{"formula": "Ru(0001), with a quarter layer of O in hcp hollows (2×2)", "case": "reacted SnCl4 (split into Cl3Sn (on O and Ru) and Cl (on Ru)), coverage 0.99 per nm²", "xc": "r²SCAN on r²SCAN+rVV10 geometries", "remark": "other products may be lower", "work function (WF) of the surface with the adsorbed species [eV]": 4.89}
{"formula": "bare RuAl (110) substrate", "case": "reacted B2H6 (split into B2H4 (on Ru) and 2 × H (on Ru)), θ = 1.00 nm⁻²", "xc": "r²SCAN on r²SCAN+rVV10 geometries", "remark": "other products may be lower", "work function (WF) of the surface with the adsorbed species [eV]": 4.80}
{"formula": "adsorbate-free Cu (111) facet", "case": "intact adsorbed HfI4, θ = 1.14 nm⁻²", "xc": "r²SCAN on r²SCAN+rVV10 geometries", "work function (WF) of the surface with the adsorbed species [eV]": 4.36}